Calculated properties

* C-type scandia, Nb_Sc defect, Wyckoff 8a site, 6-fold coordinated by O, mean neighbour distance 2.12 Å: DFT-HSE06 max. stable charge state q 2 e
* ordered Ga0.5Al0.5Sb (P-4m2), Si_Al defect, atomically ordered alloy: DFT-HSE06 (remark: this method missed its lab check) max. stable charge state q 1 e, lowest stable charge state 0.00 e
* rhombohedral bismuth telluride (R-3m), Ti_i defect: r2SCAN+rVV10 with HSE06 band edges (remark: a lower state may be missing; a charge may not be stable; a further charge may be stable; this method missed its lab check) max. stable charge state q 4 e
* ordered GeSe0.75S0.25 (P-1), P_Ge defect, ordered alloy, 2i site coordinated by 1 S and 2 Se, mean distance 2.53 Å: DD-RSH-CAM (remark: this method missed its lab check) max. stable charge state q 1 e, lowest stable charge state -1 e
* ordered AlSb0.5As0.5 (P-4m2), C_Al defect, atomically ordered alloy: DD-RSH-CAM (remark: this method missed its lab check) max. stable charge state q 1 e, lowest stable charge state -1 e
* ordered In0.5Al0.5P (P-4m2), As_In defect: r2SCAN with HSE06 band edges max. stable charge state q 2 e
* zinc-blende ZnS (F-43m), I on S's site: r2SCAN with HSE06 band edges (remark: this method missed its lab check) max. stable charge state q 1 e, lowest stable charge state 0.00 e
* zinc-blende aluminum antimonide, Pt_i defect: DD-RSH-CAM (remark: a lower state may be missing; a charge may not be stable; a further charge may be stable; this method missed its lab check) max. stable charge state q 0.00 e, lowest stable charge state -2 e
* rhombohedral bismuth(III) selenide (R-3m), Si_Se defect, Wyckoff 6c, CN = 3 (Bi), d_avg = 2.85 Å: DFT-HSE06 (remark: a further charge may be stable; this method missed its lab check) max. stable charge state q 4 e, lowest stable charge state 0.00 e
* YAG garnet, Ce_Al defect, Wyckoff 16a site, 6-fold coordinated by O, mean neighbour distance 1.92 Å: DFT-HSE06 (remark: not checked against measurements) max. stable charge state q 1 e
* ordered In0.25Al0.75As (P-43m), Ru_Al defect, atomically ordered alloy: r2SCAN with HSE06 band edges max. stable charge state q 1 e
* tetragonal PTO (P4mm), P_O defect, Wyckoff 2c, CN = 2 (Ti), d_avg = 1.97 Å: DFT-HSE06 (remark: a further charge may be stable; not checked against measurements) max. stable charge state q 7 e, lowest stable charge state -1 e